Task: estimate the HSE06 ΔSCF on r²SCAN+rVV10 geometries result for a Ti atom (in C6H16N2Ti; bonded to 2 N, and to 2 O of the surface) of the adsorbed product of the step O-H* + O-Ti(NEtMe)3* → (O)2Ti(NEtMe)2* + HNEtMe (earlier: Ti(NEtMe)4 binds at O-H and loses NEtMe as HNEtMe) on hydroxylated anatase TiO2(001), with 4.7 terminal OH per nm² (coverage 0.78 per nm²) (remark: its lab check passed, but had no case like this; the real surface's full reconstruction is left out; its calibration, in a metal, may not carry over; the product may have lower forms; less sure for a transition metal in a compound).
Answer: Ti 2p3/2 BE (vs. E_vac of the adsorbate-free surface, one-point calibration to experiment) 461.83 eV

Q: What does PBEsol ΔSCF on r²SCAN+rVV10 geometries give for a surface Ti atom (bonded to H and 8 Si; level with the adsorbate-free surface's top heavy atom) beside intact adsorbed SiH3Cl on bare C54-TiSi2(001) (coverage 0.64 per nm²) (remark: its lab check passed, but had no case like this; the thin slab distorts; the surface is metastable, as it has a lower form; its calibration, in a metal, may not carry over; at best metastable, as a reacted form is lower)?
A: The Ti 2p3/2 BE (vs. E_F, one-point calibration to experiment) is 453.89 eV.

Q: What does r²SCAN ΔSCF on r²SCAN+rVV10 geometries give for a surface Ti atom (bonded to H and 9 Ti; 0.1 Å below the adsorbate-free surface's top heavy atom; one of 2 alike) beside reacted SiMe3(NMe2) (split into C5H14NSi (on Ti) and H (on Ti)) on clean Ti(0001) (coverage 0.84 × 10¹⁴ cm⁻²) (remark: its lab check passed, but had no case like this; other products may be lower)?
A: The Ti 2p3/2 BE (vs. E_F, one-point calibration to experiment) is 453.65 eV, the ΔBE(Ti 2p3/2) vs. the substrate peak is -0.08 eV, the initial-state part of BE(Ti 2p3/2) − BE(substrate Ti 2p3/2) is 0.06 eV and the core-hole screening contribution to the Ti 2p3/2 BE shift relative to the substrate signal is -0.14 eV.

Q: What does RPBE ΔSCF on r²SCAN+rVV10 geometries give for a surface Ti atom (bonded to 5 N, and to N of the adsorbate; level with the adsorbate-free surface's top heavy atom) beside intact adsorbed Sn(NMe2)4 on TiN(100) (clean surface) (coverage 0.86 × 10¹⁴ cm⁻²) (remark: its lab check passed, but had no case like this; its calibration, in a metal, may not carry over; at best metastable, as a reacted form is lower)?
A: The Ti 2p3/2 BE (vs. E_F, one-point calibration to experiment) is 454.92 eV.